First-principles data

LaAuAs in P63/mmc by DFT (PBEsol) => C33 104.5 GPa, C44 44.53 GPa, ν<sub>H</sub> 0.305, polycrystalline P-wave velocity 3.883 km/s, speed of sound (shear waves, polycrystal) 2.058 km/s, Debye temperature (elastic) 240.5 K
Ba<sub>3</sub>Sr<sub>3</sub>SSe<sub>3</sub>Te<sub>2</sub> in Cm, #8 by AM05 (remark: doubtful: it includes the strain energy of another functional's geometry) => E<sub>f</sub> -1.91 eV per atom